At the PET-MAD-S 1.6 (machine-learned potential) level, Sr2CdSb2 in #36 (uniaxially strained by -0.5% along [001]) (remark: without LO-TO splitting) shows a top zone-centre optical mode of 161 cm⁻¹.

At the LDA level, InGaTe in #156 shows a volume per atom of 25.7 A^3/atom.